Task: estimate the PBEsol result for CsRbLi4F6 in Cmmm.
Answer: electron band mass 0.55 mₑ

Task: estimate the rVV10 result for hydrogen iodide in Cmc21, no. 36 (under an applied pressure of 1 GPa).
Answer: lowest zone-center optical phonon frequency (negative if imaginary) 48.36 cm⁻¹

Q: What does r2SCAN+D3(BJ) give for ZrP2O6F2 in P-3m1, no. 164 ((0001) plane strained biaxially by +1%)?
A: The ΔE vs. the undeformed cell is 1.597 meV/atom and the average in-plane normal stress (+ tensile, − compressive) is 1.893 GPa.

Q: What does HSE03 give for AgSr2As in Fm-3m, no. 225?
A: The computed bandgap is 0.19 eV.

Task: estimate the rVV10 result for ordered GeS0.5SeTe0.5 in P3m1, no. 156 (cell parameters taken from Pt2SSe2Te).
Answer: lowest zone-center optical phonon frequency (negative if imaginary) 44.84 cm⁻¹

Task: estimate the PET-MAD-S 1.6 (machine-learned potential) result for Ga6P2AsSb3 in P3m1, no. 156 ([0001] axis strained uniaxially by +2.4%).
Answer: V/N 25.2 Å3/atom

Task: estimate the r2SCAN result for Ga2GeS in I-42d, no. 122.
Answer: V/N 22.1 Å3/atom

Q: What does r2SCAN+rVV10 give for ordered TiS0.5Se0.5Te in Pm, no. 6?
A: The V/N is 24.2 Å3/atom.

Q: What does HSE06+D3(BJ) give for In4Se5S in Cm (-2.4% uniaxial strain along [010])?
A: The V/N is 23.9 Å3/atom.

Task: estimate the r2SCAN result for PGaSO6 in P312, no. 149 (remark: doubtful).
Answer: mean clamped-ion dielectric constant 6.716 and isotropically averaged refractive index n(λ → ∞) 2.592

Q: What does PET-OMAD-S (machine-learned potential) give for MgCs2ICl3 in Immm, no. 71?
A: The maximum zone-centre vibrational frequency of the computational cell is 260.9 cm⁻¹.

Q: What does PBEsol give for GdGa3O6 in R3 (-2.4% uniaxial strain along [0001])?
A: The magnetic moment is 0.70 μ_B/atom.